crystal	system	theory	remark	result
amorphous In-Zn-O with In:Zn = 1:3	metal atom (of those within 4 Å) whose 1s level changes most at interstitial H (charge +1)	HSE06 on r²SCAN geometries	such values missed their lab check; a learned potential made the glass; some sites include a lasting rearrangement of the glass	size of the quadrupole coupling C_Q of ⁶⁷Zn (mean over 25 sites where that is Zn) 27.4 MHz; size of the quadrupole coupling C_Q of ⁶⁷Zn (lowest of 25 sites where that is Zn) 7.8 MHz; size of the quadrupole coupling C_Q of ⁶⁷Zn (highest of 25 sites where that is Zn) 57.4 MHz; scatter (1σ) of the size of the quadrupole coupling C_Q of ⁶⁷Zn (over 25 sites where that is Zn) 14.6 MHz; size of the quadrupole coupling C_Q of ⁶⁷Zn (mean over the 5 sites where it's bonded to 3 O) 50.6 MHz; size of the quadrupole coupling C_Q of ⁶⁷Zn (mean over the 20 sites where it's bonded to 4 O) 21.7 MHz
amorphous indium gallium zinc oxide with an atomic ratio of In:Ga:Zn = 2:1:2	metal with a share of the trapped electrons at an O vacancy holding one H (charge -1; with two electrons trapped on metals)	HSE06 on r²SCAN geometries	such values missed their lab check; a learned potential made the glass; most sites may ionize in a larger cell; some sites include a lasting rearrangement of the glass; most sites are probably less stable than at charge +1	size of the quadrupole coupling C_Q of ⁶⁷Zn (mean over 5 sites where that is Zn) 26.0 MHz; size of the quadrupole coupling C_Q of ⁶⁷Zn (lowest of 5 sites where that is Zn) 14.1 MHz; size of the quadrupole coupling C_Q of ⁶⁷Zn (highest of 5 sites where that is Zn) 36.2 MHz; scatter (1σ) of the size of the quadrupole coupling C_Q of ⁶⁷Zn (over 5 sites where that is Zn) 9.5 MHz